Simulation summary

Crystal & System & Theory & Bond length R(Cu–OH) [Å] & Minimum Cu–O(H2O) bond distance [Å] & Longest Cu–O(H2O) bond [Å] \\
\hline
aqueous species Cu(OH)(H2O)5⁺ & octahedral, spin multiplicity 2 & B3LYP-D4/C-PCM with no outer waters & 1.881 & 2.039 & 2.335 \\